amorphous InGaZnO4 of low density (5.24 g/cm³), O atom (bonded to 1 In, 1 Ga and 1 Zn; 3.37 Å from the defect) at an O vacancy holding one H (charge -1; as H on metal; the missing O was bonded to 1 In, 1 Ga and 1 Zn; nearest metals Ga at 1.5 Å, Zn at 1.7 Å, In at 2.3 Å, Zn at 3.0 Å and Zn at 3.3 Å) / r²SCAN (remark: not checked against measurements; a learned potential made the glass; it may ionize in a larger cell; metals trap two of the electrons, and in HSE06 such forms are almost never as stable as charge +1; without the cell's charged background, about 0.2 eV higher per unit of positive charge; with the core hole its sign may differ) / initial-state O 1s core-level shift (CLS) from the mean O binding energy in the defect-free film -0.64 eV / O 1s BE shift (initial state only, same atom, defective minus pristine) -0.23 eV
amorphous InGaZnO_x (In/Ga/Zn molar ratio 3/2/1), O atom (bonded to 1 In and 2 Ga; 2.58 Å from the defect) at an O vacancy (charge +2; the missing O was bonded to 3 In and 1 Ga; nearest metals In at 2.3 Å, In at 2.4 Å, Ga at 2.4 Å, In at 2.5 Å and Ga at 3.7 Å) / r²SCAN (remark: not checked against measurements; a learned potential made the glass; without the cell's charged background, about 0.2 eV higher per unit of positive charge; with the core hole its sign may differ) / initial-state O 1s core-level shift (CLS) from the mean O binding energy in the defect-free film -0.30 eV / O 1s BE shift (initial state only, same atom, defective minus pristine) -0.26 eV